DFT results

r2SCAN+rVV10 run on AsSe2 (C2) finished: volume per atom = 26.5 Å3/atom